Simulation summary

According to MACE-MPA-0 (machine-learned potential), NbHf3CN2 in I4mm, tetragonal has a formation energy from the elements of -1.2 eV/atom.
At the HSE level, Y3Al2S6 in C2/m (remark: doubtful: it includes the strain energy of another functional's geometry) shows a formation energy from the elements of -1.6 eV/atom.
At the r2SCAN+rVV10 level, Ta2Zn3O8 in C2/c, monoclinic (remark: doubtful: it includes the strain energy of another functional's geometry) shows a formation energy from the elements of -2.5 eV/atom.
At the PET-OMat-S (machine-learned potential) level, SnTe5 in Cmcm (remark: doubtful: it includes the strain energy of another functional's geometry) shows a formation energy from the elements of 0.0 eV/atom.
At the LAK level, AgPd3La2P4 in P-4m2, tetragonal (remark: doubtful: it includes the strain energy of another functional's geometry) shows a formation energy from the elements of -0.8 eV/atom.
According to r2SCAN+SOC, ZnAg2La3 in P4/mmm, tetragonal (remark: doubtful: it includes the strain energy of another functional's geometry) has a formation energy from the elements of -0.3 eV/atom.
At the TM level, GaAuSc in Pnma, orthorhombic (remark: doubtful: it includes the strain energy of another functional's geometry) shows a formation energy from the elements of -0.7 eV/atom.
According to MACE-MPA-0 (machine-learned potential), Pd2Co3 in P3m1, trigonal has a formation energy from the elements of 0.1 eV/atom.
At the GGA-PBEsol level, ordered Ta2W2.5Mo0.5 in P4/mmm, tetragonal shows a formation energy from the elements of -0.1 eV/atom.
At the HSE level, InPt2Sc2 in P4/mbm, tetragonal (remark: doubtful: it includes the strain energy of another functional's geometry) shows a formation energy from the elements of -1.2 eV/atom.
At the MACE-MPA-0 (machine-learned potential) level, nickel monoaluminide in P3m1, trigonal shows a formation energy from the elements of -0.3 eV/atom. In the lab, NiAl (Pm-3m) shows a formation enthalpy of -28.1 kcal/mol (298 K).
According to GGA-PBEsol, Zn2MgSrSi2 in P-3m1, trigonal has a formation energy from the elements of -0.3 eV/atom.
According to r2SCAN+D3(BJ), NbW2S3Te3 in Cm has a formation energy from the elements of -0.6 eV/atom.
According to r2SCAN+rVV10+SOC, Ga2InRhSc4 in R-3m, rhombohedral (remark: doubtful: it includes the strain energy of another functional's geometry) has a formation energy from the elements of -0.7 eV/atom.
According to SevenNet-0 (machine-learned potential), Al6NiCo3W6 in P-6, hexagonal has a formation energy from the elements of -0.1 eV/atom.
At the PET-OMat-S+D3(BJ) (machine-learned potential) level, ordered Mg0.25Cd0.25Zn0.5S in P3m1, trigonal shows a formation energy from the elements of -1.0 eV/atom.
According to GGA-PBEsol, Ta2Co2Al in P4/mbm has a formation energy from the elements of -0.3 eV/atom.
At the PET-OMAD-S+D3(BJ) (machine-learned potential) level, Cd2Ag3CuSi2S4Te4 in C2, monoclinic shows a formation energy from the elements of -0.2 eV/atom.
At the r²SCAN level, BiAu3Ca4 in R-3m, rhombohedral shows a formation energy from the elements of -0.9 eV/atom.
At the r²SCAN level, Sn2PdCa in Cmcm, orthorhombic shows a formation energy from the elements of -0.7 eV/atom.
According to AM05, Bi2CoLa4 in Cmmm, orthorhombic has a formation energy from the elements of -0.6 eV/atom.
At the r²SCAN level, Ag4RhSc5 in P4/mmm, tetragonal shows a formation energy from the elements of -0.4 eV/atom.
According to r²SCAN, Co6Nb5Ti in Immm, orthorhombic has a formation energy from the elements of -0.1 eV/atom.
According to r²SCAN, V2ZrGe2 in P4/mbm, tetragonal has a formation energy from the elements of -0.4 eV/atom.
According to GGA-PBEsol, zinc tellurite in Pnma, orthorhombic has a formation energy from the elements of -1.2 eV/atom. Measurements on ZnTeO3 (Pbca) find a formation enthalpy of -717.4 kJ/mol (crystalline).
At the HSE level, CuUGe in P-6m2, hexagonal (remark: doubtful: it includes the strain energy of another functional's geometry) shows a formation energy from the elements of -0.5 eV/atom.
At the MACE-MPA-0 (machine-learned potential) level, Bi4Sc3ZrCd4 in I-42m, tetragonal shows a formation energy from the elements of -0.3 eV/atom.
According to HSE, Pd20Te7 in R-3 has a formation energy from the elements of -0.5 eV/atom.
According to GAM, Pd7ZnSb2As2 in I4/mmm (remark: doubtful: it includes the strain energy of another functional's geometry) has a formation energy from the elements of -0.2 eV/atom.
According to SCAN+rVV10, AgRh2Zr2 in P4/mbm, tetragonal (remark: doubtful: it includes the strain energy of another functional's geometry) has a formation energy from the elements of -0.7 eV/atom.
According to MACE-MPA-0 (machine-learned potential), TaSr2O4 in I4/mmm, tetragonal has a formation energy from the elements of -3.0 eV/atom.
According to HSE, AlPt2CaGe in P4/nmm, tetragonal has a formation energy from the elements of -1.0 eV/atom.